Simulation summary

CNa₂O₃ (C2/m, No. 12)
functional: revPBE+D3
conduction-band effective mass: 0.63 m₀

ScCl3 (R-3)
functional: DFT-LDA
remark: doubtful
conduction-band effective mass: 2.34 m₀